Computed values

Formula & System & Functional & Remark & Log10 of the desorption rate constant in s⁻¹ (200 °C) & Log10 of the desorption rate constant in s⁻¹ (300 °C) & Log10 of the desorption rate constant in s⁻¹ (400 °C) \\
\hline
Cl adatom on Al-terminated Al3Ta(110) & - & detailed balance with unit sticking on optB88-vdW//rev-vdW-DF2 & the same calculation in rev-vdW-DF2 missed its lab check on binding energies & -27.0 & -19.8 & -14.8 \\
CH3NHCHCH2 on the (111) surface of rhodium & - & detailed balance with unit sticking on RPBE//rev-vdW-DF2 & the same calculation in rev-vdW-DF2 missed its lab check on binding energies & 11.5 & 12.7 & 13.5 \\
adsorbed CO on Al/Ir-terminated IrAl(110) & - & detailed balance with unit sticking on r²SCAN+rVV10//rev-vdW-DF2 & the same calculation in rev-vdW-DF2 missed its lab check on binding energies & -9.0 & -4.7 & -1.7 \\
SiI3OC(CH3)(CHC(CH3)(O)) adsorbed on Si-terminated CoSi2(111) & - & detailed balance with unit sticking on r²SCAN+rVV10//rev-vdW-DF2 & the same calculation in rev-vdW-DF2 missed its lab check on binding energies; a lower, chelated state may have been missed & 2.2 & 5.3 & 7.5 \\
adsorbed Al(CH3)Cl2 on Al/Sc-terminated Al3Sc(111) & - & detailed balance with unit sticking on r²SCAN+rVV10//rev-vdW-DF2 & the same calculation in rev-vdW-DF2 missed its lab check on binding energies & -1.3 & 1.7 & 3.9 \\
AlH2I adsorbed on Al-terminated θ-CuAl2(001) & - & detailed balance with unit sticking on optB88-vdW//rev-vdW-DF2 & the same calculation in rev-vdW-DF2 missed its lab check on binding energies & -2.0 & 1.3 & 3.6 \\
Rh(acac)3 adsorbed on Al/Rh-terminated RhAl(110) & acac: acetylacetonate & detailed balance with unit sticking on r²SCAN+rVV10//rev-vdW-DF2 & the same calculation in rev-vdW-DF2 missed its lab check on binding energies & 6.4 & 9.0 & 10.7 \\
adsorbed AlHI2 on Al/Ni-terminated NiAl(110) & - & detailed balance with unit sticking on optB88-vdW//rev-vdW-DF2 & the same calculation in rev-vdW-DF2 missed its lab check on binding energies & -4.4 & -0.7 & 1.9 \\
SiH4 on the (10-11) surface of ruthenium & - & detailed balance with unit sticking on r²SCAN+rVV10//rev-vdW-DF2 & the same calculation in rev-vdW-DF2 missed its lab check on binding energies; some starts fell apart, so it may be short-lived & -12.8 & -8.1 & -4.8 \\
Hacac adsorbed on Mo(110) & Hacac: acetylacetone (enol) & detailed balance with unit sticking on r²SCAN+rVV10//rev-vdW-DF2 & the same calculation in rev-vdW-DF2 missed its lab check on binding energies & -11.6 & -6.1 & -2.3 \\
adsorbed NbF4 on Si-terminated NbSi2(10-12) & - & detailed balance with unit sticking on r²SCAN+rVV10//rev-vdW-DF2 & the same calculation in rev-vdW-DF2 missed its lab check on binding energies; some starts fell apart, so it may be short-lived & -5.9 & -1.9 & 0.9 \\
H2O adsorbed on Mo/Si-terminated tetragonal MoSi2(110) & - & detailed balance with unit sticking on optB88-vdW//rev-vdW-DF2 & the same calculation in rev-vdW-DF2 missed its lab check on binding energies & 8.1 & 9.3 & 10.0 \\
Ir(211) with adsorbed SiH3OC(CH3)(CHC(CH3)(O)) & - & detailed balance with unit sticking on rev-vdW-DF2 & this method missed its lab check on binding energies; a lower, chelated state may have been missed; some starts fell apart, so it may be short-lived & -10.5 & -5.3 & -1.8 \\
adsorbed SiClF3 on Si–Ti-terminated C54-TiSi2(131) (lattice constants ordered a < b < c) & - & detailed balance with unit sticking on r²SCAN+rVV10//rev-vdW-DF2 & the same calculation in rev-vdW-DF2 missed its lab check on binding energies & 9.0 & 10.2 & 10.9 \\
BH3 on the (110) surface of tungsten & - & detailed balance with unit sticking on rev-vdW-DF2 & this method missed its lab check on binding energies & -16.4 & -10.6 & -6.5 \\
adsorbed SiClF3 on Si-terminated Mo5Si3(110) & - & detailed balance with unit sticking on r²SCAN+rVV10//rev-vdW-DF2 & the same calculation in rev-vdW-DF2 missed its lab check on binding energies & 12.9 & 13.3 & 13.5 \\